* Pt<sub>4</sub>S<sub>3</sub>Se<sub>3</sub>Te<sub>2</sub> (#6): LDA (remark: doubtful) density of states within about 0.4 eV of the Fermi level 0.266 states/eV per atom
* Zr<sub>3</sub>Si<sub>4</sub>C<sub>3</sub>Ge<sub>4</sub> (#160): r²SCAN density of states within about 0.4 eV of the Fermi level 0.402 states/eV per atom
* lithium formate monohydrate (LiCH<sub>3</sub>O<sub>3</sub>), -0.5% isotropic strain within the (001) plane: PBEsol+D3 (remark: doubtful) hole mass (harmonic mean over directions) 5.115 m_e
* tantalum molybdenum carbide TaMoC<sub>2</sub> (#12), keeping the TaNbC<sub>2</sub> lattice: revPBE+SOC calculated band gap 0.0 eV